First-principles data

Pd2Co3Pt2Ni (I-4m2), +0.75% (100) biaxial strain by r2SCAN → total magnetic moment per atom 1.09 μ_B/atom
VMoS3Se (P3m1) by r2SCAN+D3(BJ) → total magnetic moment per atom 0.16 μ_B/atom
Co4PtCu (P-6) by PBEsol → total magnetic moment per atom 1.20 μ_B/atom
Na2MnSnSe4 (I-4) by TASK → total magnetic moment per atom 0.00 μ_B/atom
CrSbS2 (C2/m) by HSE12s → total magnetic moment per atom 0.00 μ_B/atom
Co4CuRuAl2 (Cmmm) by PBEsol → total magnetic moment per atom 0.34 μ_B/atom
Nb2RuIrO8 (Imm2), +0.5% (001) biaxial strain by r2SCAN+SOC → total magnetic moment per atom 0.08 μ_B/atom
NbMnSe5 (P2_1/m) by r2SCAN+rVV10 (remark: not the ground state) → total magnetic moment per atom 0.53 μ_B/atom
AlNiO3 (R3c), at the lattice parameters of TiNiO3 by r2SCAN → total magnetic moment per atom 0.20 μ_B/atom
Co3Pt (I4/mmm) by AM05 → total magnetic moment per atom 1.41 μ_B/atom
MnCo7 (Fm-3m) by LDA → total magnetic moment per atom 0.16 μ_B/atom
FeRhPd2 (P4/mmm), spins parallel by r2SCAN → total magnetic moment per atom 1.25 μ_B/atom
Ti2VCr2N5 (R3m) by r2SCAN (remark: doubtful) → total magnetic moment per atom 0.37 μ_B/atom
O (P42/mnm) by LDA+SOC → total magnetic moment per atom 1.00 μ_B/atom
Ru2Ni4CoCu (C222), on the lattice of Ru2Ir4CoCu by r2SCAN → total magnetic moment per atom 1.10 μ_B/atom
Ag2CrGaO4 (C2/m) by vdW-DF2 → total magnetic moment per atom 0.00 μ_B/atom
V3S4Se2 (P3m1) by optB86b-vdW → total magnetic moment per atom 0.29 μ_B/atom
Rh3Ni2Cu (P3m1) by vdW-DF → total magnetic moment per atom 0.40 μ_B/atom
zinc ferrite (I4_1/amd) by HSE06 → total magnetic moment per atom 0.00 μ_B/atom
ZrCo7 (Fm-3m) by PBEsol → total magnetic moment per atom 1.08 μ_B/atom
Co4Ni4N (I4/mmm), +3.6% uniaxial deformation along [001], cell otherwise fixed by HSE06 → total magnetic moment per atom 1.22 μ_B/atom
Co4Pd3Ni2 (C2/m) by HSE06 → total magnetic moment per atom 1.20 μ_B/atom
FePdNi (C2/m) by r2SCAN → total magnetic moment per atom 1.36 μ_B/atom
KCo2Se2 (I4/mmm) by HSE06 → total magnetic moment per atom 0.94 μ_B/atom
PtRhCo8 (P4/m), +3% (001) biaxial strain by MS1 → total magnetic moment per atom 1.63 μ_B/atom
CoCu3Al (I4mm) by SCAN+rVV10 → total magnetic moment per atom 0.34 μ_B/atom
EuPtAl2 (Cmcm) by r2SCAN → total magnetic moment per atom 1.78 μ_B/atom
CrPt4NiP (P4/mmm) by BEEF-vdW → total magnetic moment per atom 0.46 μ_B/atom
CsVAs2O7 (C2), +1.5% (010) biaxial strain by CAM-B3LYP → total magnetic moment per atom 0.18 μ_B/atom
Ru3PtNi2 (P3m1) by MS-PBEl → total magnetic moment per atom 0.26 μ_B/atom
La2Mn2O5 (Pbam), shear strain of +1.5% between the [001] and [010] directions by r2SCAN → total magnetic moment per atom 0.89 μ_B/atom
MoTa3Co7Cu (P3m1) by r2SCAN → total magnetic moment per atom 0.86 μ_B/atom